The tin-silicon pair (Sn_Si–Si_i) in diamond cubic Si (space group Fd-3m, No. 227) (charge +1, spin 1/2, about Cs symmetry, nucleus: Si with 4 Si at 2.35 to 2.44 Å and 1 Sn at 2.68 Å, 2.43 Å from the atom with the most spin, mean of 2 alike) was studied in r2SCAN on HSE06 geometries (remark: this charge is never the stable one), where its site spin magnetisation (Voronoi-cell integration) equals 0.040 electrons.